Crystal & Space group & Case & Method & Result & measured \\
\hline
B1 CaS & - & - & PBEsol & average lattice thermal conductivity at 300 K 27.62 W m⁻¹ K⁻¹; average κ$_{L}$ at 300 K (isotopically pure) 29.72 W m⁻¹ K⁻¹ & - \\
Hf2N2S & P-3m1 & at 12 GPa & PET-OMAD-S (machine-learned potential) & average lattice thermal conductivity at 300 K 25.38 W m⁻¹ K⁻¹; in-plane (⊥ c) lattice thermal conductivity at 300 K 30.85 W m⁻¹ K⁻¹; lattice thermal conductivity κ$_{L}$ along c at 300 K 14.44 W m⁻¹ K⁻¹; average κ$_{L}$ at 300 K (isotopically pure) 25.93 W m⁻¹ K⁻¹ & - \\
zinc-blende ZnS & F-43m & - & PET-OMAD-S (machine-learned potential) & average lattice thermal conductivity at 300 K 43.66 W m⁻¹ K⁻¹; average κ$_{L}$ at 300 K (isotopically pure) 51.11 W m⁻¹ K⁻¹ & thermal conductivity = 0.27 W/(cm K) (cubic, 300 K) \\
greenockite (CdS) & - & - & PET-OMat-S (machine-learned potential) & average lattice thermal conductivity at 300 K 14.89 W m⁻¹ K⁻¹; in-plane (⊥ c) lattice thermal conductivity at 300 K 14.51 W m⁻¹ K⁻¹; lattice thermal conductivity κ$_{L}$ along c at 300 K 15.66 W m⁻¹ K⁻¹; average κ$_{L}$ at 300 K (isotopically pure) 15.60 W m⁻¹ K⁻¹ & thermal conductivity = 20 W/(m K) (300 K, approximate), thermal conductivity = 14 W/(m K) (greenockite, in the basal plane), thermal conductivity = 16 W/(m K) (greenockite, along c) \\
6H-SiC & P6$_{3}$mc & - & PET-OMat-S (machine-learned potential) & average lattice thermal conductivity at 300 K 321.9 W m⁻¹ K⁻¹; in-plane (⊥ c) lattice thermal conductivity at 300 K 356.8 W m⁻¹ K⁻¹; lattice thermal conductivity κ$_{L}$ along c at 300 K 252.2 W m⁻¹ K⁻¹; average κ$_{L}$ at 300 K (isotopically pure) 361.7 W m⁻¹ K⁻¹ & thermal conductivity = 4.9 W/(cm K) (6H, 298 K), thermal conductivity = 4.9 W/(cm K) (6H, in the basal plane, 298 K), thermal conductivity = 273 W/(m K) (6H, single crystal, along c, 300 K, semi-insulating) \\
GaAlP2 & P3m1 & - & PET-OMat-S (machine-learned potential) & average lattice thermal conductivity at 300 K 47.48 W m⁻¹ K⁻¹; in-plane (⊥ c) lattice thermal conductivity at 300 K 51.24 W m⁻¹ K⁻¹; lattice thermal conductivity κ$_{L}$ along c at 300 K 39.96 W m⁻¹ K⁻¹; average κ$_{L}$ at 300 K (isotopically pure) 48.47 W m⁻¹ K⁻¹ & - \\
zinc blende AlP & - & -1.5% (001) biaxial strain & PET-OMAD-S (machine-learned potential) & average lattice thermal conductivity at 300 K 86.70 W m⁻¹ K⁻¹; in-plane (⊥ c) lattice thermal conductivity at 300 K 83.90 W m⁻¹ K⁻¹; lattice thermal conductivity κ$_{L}$ along c at 300 K 92.31 W m⁻¹ K⁻¹; average κ$_{L}$ at 300 K (isotopically pure) 86.70 W m⁻¹ K⁻¹ & unstrained AlP (F-43m): thermal conductivity = 0.9 W/(cm K) (300 K); unstrained AlP (cubic, F-43m): thermal conductivity = 92 W/(m K); unstrained AlP (sphalerite, F-43m): thermal conductivity = 92 W/(m K) (300 K) \\
NaCl-type BaS & - & -1.5% (111) biaxial strain & PET-OMat-S+D3(BJ) (machine-learned potential) & average lattice thermal conductivity at 300 K 8.024 W m⁻¹ K⁻¹; in-plane (⊥ c) lattice thermal conductivity at 300 K 8.115 W m⁻¹ K⁻¹; lattice thermal conductivity κ$_{L}$ along c at 300 K 7.841 W m⁻¹ K⁻¹; average κ$_{L}$ at 300 K (isotopically pure) 8.083 W m⁻¹ K⁻¹ & - \\